BaGaSbO5 [C2/c], antimony-121 Mössbauer spectra; r2SCAN meta-GGA; isomer shift against InSb (Sb): 8.52 mm/s; quadrupole coupling (Sb): -2.51 mm/s; field gradient Vzz (Sb): 5.73 ×10²¹ V/m²; field gradient's asymmetry (Sb): 0.30
PdCuSn2 [P21/m]; r2SCAN meta-GGA; nearest neighbours (Pd–Cu): 2.64 Å; nearest neighbours (Cu–Sn): 2.66 Å; nearest neighbours (Pd–Sn): 2.77 Å